First-principles data

According to DFT (LDA), LaIn4AgS8 [R3m] (remark: doubtful: it includes the strain energy of another functional's geometry) has an enthalpy of mixing ΔH_mix from the F-43m end members La5AgS8 and In5AgS8 of 45.49 meV per atom.